Computed values

crystal, space group, case, method, remark, computed band gap [eV]
Hf2Cu2Ga(100), P4/mbm, 13.0 Å film, HISS, -, 0.00
MnIr2Ni6, P-1, -, vdW-DF-C09, not the ground state, 0.00
Ca3MgS4, Cmmm, -, HSE06, -, 3.59
Rb2NiCl5(100), I4mm, 17.6 Å film, vdW-DF2, -, 0.57
Ag3In(100), I4/mmm, 4.2 Å film, HSE06, -, 0.00
CaAuAs, P-6m2, "(11-20) surface, 15.2 Å film", r2SCAN+rVV10+SOC, -, 0.00
SrRhCoAs2(100), I-4m2, 5.9 Å film, r²SCAN, -, 0.00
Sr3IrN3, P63/m, "(0001) surface, 7.9 Å film", r2SCAN+D3(BJ), -, 0.00
Rh5AgIn4(101), P4/mmm, 6.2 Å film, r2SCAN+D3(BJ)-ATM, -, 0.00
NbAu2, P6/mmm, -, TASK, -, 0.00
Sr3As2(100), Immm, 11.4 Å film, HSE06, -, 0.00
CdBeZnHgTe4, I-4, -, HSEsol, -, 1.79